Simulation summary

- tetragonal CrRb$_2$Cl$_4$ in No. 139: r²SCAN+U E$_{form}$ -1.89 eV atom⁻¹
- triclinic C$_2$H$_3$N$_2$S$_2$ in No. 1: r²SCAN+D3 E$_{form}$ 0.07 eV atom⁻¹
- Nd2N3 in I-43d: r²SCAN+rVV10 E$_{form}$ -1.14 eV atom⁻¹
- cubic BiK$_2$Cs in No. 225: DFT-r2SCAN E$_{form}$ -0.53 eV atom⁻¹
- cubic Pd$_6$Pr$_2$B in No. 225: r²SCAN+rVV10 E$_{form}$ -0.74 eV atom⁻¹
- hexagonal BeRe$_3$Ta$_3$Si$_2$ in No. 189: DFT-r2SCAN E$_{form}$ -0.61 eV atom⁻¹
- tetragonal Al$_5$Rh in No. 140: DFT-PBE E$_{form}$ -0.43 eV atom⁻¹
- Heusler SnPd$_2$Er: DFT-PBE E$_{form}$ -0.88 eV atom⁻¹
- monoclinic CrCuF$_5$ in No. 15: DFT-r2SCAN E$_{form}$ -2.54 eV atom⁻¹
- monoclinic ZrFeCl$_6$ in No. 15: r²SCAN+U E$_{form}$ -1.76 eV atom⁻¹
- cubic InAcNa$_2$ in No. 225: DFT-r2SCAN E$_{form}$ -0.09 eV atom⁻¹
- monoclinic ZrCeF$_7$ in No. 4: r²SCAN+U E$_{form}$ -4.22 eV atom⁻¹
- orthorhombic Ga$_2$Co$_6$Se$_7$S$_2$ in No. 22: DFT-r2SCAN E$_{form}$ -0.44 eV atom⁻¹
- trigonal PaO$_2$F in No. 164: r²SCAN+rVV10 E$_{form}$ -3.89 eV atom⁻¹
- rhombohedral VCr$_2$ScO$_6$ in No. 146: r²SCAN+rVV10 E$_{form}$ -2.87 eV atom⁻¹
- orthorhombic TaUO$_5$ in No. 28: r²SCAN+rVV10 E$_{form}$ -3.33 eV atom⁻¹